We ran HSE06 + spin-orbit coupling on GaN/In0.125Al0.375Ga0.5N on GaN(0001) (remark: the electron barrier from the first layer into the second missed its lab check) and found that its calculated energy gap of In0.125Al0.375Ga0.5N is 3.436 eV.